Calculated properties

With DFT-r2SCAN, we obtain for tetragonal scheelite BiVO₄ a net magnetic moment of 0.00 μB per atom.
Calculations on Pm2RuGa3 [P63/mmc] with DFT-r2SCAN (remark: 4f moments left out) yield a net magnetic moment of 0.00 μB per atom.
With r2SCAN+rVV10, we obtain for Ba₂CaB₆O₁₂ [R3̄, #148] a net magnetic moment of 0.00 μB per atom.
Calculations on CaY₂O₄ [Pnma, #62] with DFT-r2SCAN yield a net magnetic moment of 0.00 μB per atom.
Calculations on Mn₃Al₅ [I4/mmm, #139] with DFT-r2SCAN yield a net magnetic moment of 0.35 μB per atom.
With r2SCAN+U, we obtain for KAg₂FeV₂O₈ [P3̄, #147] a net magnetic moment of 0.00 μB per atom.
Calculations on B2 TiZn [Pm-3m] with DFT-r2SCAN yield a net magnetic moment of 0.00 μB per atom.
Calculations on AlP₃O₉ [Cc, #9] with r2SCAN+rVV10 yield a net magnetic moment of 0.00 μB per atom.
With r2SCAN+rVV10, we obtain for A15 V₃Ni a net magnetic moment of 0.00 μB per atom.
With r2SCAN+rVV10, we obtain for cubic perovskite KCaCl₃ a net magnetic moment of 0.00 μB per atom.
With r2SCAN+rVV10, we obtain for CdZnMnTe₃ [Imm2, #44] a net magnetic moment of 0.00 μB per atom.
Calculations on Fe₂CuSn₂ [Pmma, #51] with DFT-r2SCAN yield a net magnetic moment of 0.00 μB per atom.
Calculations on Sc₄In₂O₉ [P3̄, #147] with DFT-r2SCAN yield a net magnetic moment of 0.00 μB per atom.
With DFT-r2SCAN, we obtain for V₅Cr [P3̄m1, #164] a net magnetic moment of 0.10 μB per atom.
With DFT-r2SCAN, we obtain for Ba₄Ga₃Si [Pmm2, #25] a net magnetic moment of 0.00 μB per atom.
With r2SCAN+rVV10, we obtain for c-Si a net magnetic moment of 0.00 μB per atom.